Formula, Space group, Functional, Result
ScSb3SeTe5, Pm, rVV10, shear modulus (Hill average) 18.12 GPa; Young's modulus (Hill average) 45.63 GPa; Poisson's ratio (Hill average) 0.259
Li2SrSnTe4, "I-42m, tetragonal", MACE-MPA-0 (machine-learned potential), shear modulus (Hill average) 11.37 GPa; Young's modulus (Hill average) 29.58 GPa; elastic constant C11 47.70 GPa; elastic constant C12 21.12 GPa; elastic constant C13 18.48 GPa; elastic constant C33 25.34 GPa